DFT results

Sr4Pd4Au4As4Bi3Sb (space group I4mm); r²SCAN+SOC (remark: doubtful: it includes the strain energy of another functional's geometry); E_mix (ref. SrPdAuAsSb and SrPdAuAsBi, both P4/nmm): -3.621 meV atom⁻¹